Simulation summary

Crystal; Case; Theory; Remark; Result
SiH3N(CH3)2 adsorbed on Br-precovered (7.9 nm⁻²) Si-terminated TaSi2(10-12); supercell area of 1.53 nm²; RPBE//rev-vdW-DF2; "the layer has a lower arrangement that the search missed; may include a further rebuilding of the surface; a rough estimate, and no saddle; the path's top lies elsewhere"; energy to press the molecule through the layer, relative to the gas 2.47 eV
Ca-Hf co-doped wurtzite AlN with 8.33% Ca and 8.33% Hf on the cation sites; ε = -2% (biaxial), (0001) film, Al40Ca4Hf4N48 SQS supercell, collective wurtzite-to-wurtzite inversion via the layered-hexagonal geometry; r2SCAN+rVV10; -; "mean travel of the anions relative to the cations 1.237 Å; effective charge of an anion over its travel -2.94 e"
hydroxylated α-cristobalite SiO2(101) (single silanols, 4.9 OH/nm²); "N atom (in C6H20N4Ta; bonded to 2 H and Ta; accepting an H bond from O) of the adsorbed product of the step O-Ta(NMe2)4* + NH3 → O-Ta(NH2)(NMe2)3* + HNMe2 (earlier: Ta(NMe2)5 binds at O-H and loses NMe2 as HNMe2), adsorbed at a surface density of 0.61 × 10¹⁴ per cm²"; r2SCAN on r2SCAN+rVV10 geometries; the product may have lower forms; "Bader charge of N (ground state) -1.33 e; Bader charge of N (with the core hole, counting its charge) -1.30 e; adsorbate's gain of Bader electrons with the core hole (which overstates the charge transfer) 0.13"
oxidation of the Zn–Te bond in the ZnTe cluster model Zn(OH)(H2O)2-TeH by H2O2 in aqueous solution; etchant conc. 1 M, 3 added explicit waters, alternate to the lowest path located, single-step oxidation mechanism; PBE0-D3(BJ)/SMD//B3LYP-D4; "this method missed its lab check; the metal has fewer neighbors than in many solids, so may react far more easily than its film; the metal may hold too few waters; ωB97M-V's barriers on metals are below measured ones"; Gibbs energy barrier at 25 °C (largest rise from the reactants or any minimum reached first) 81.8 kJ/mol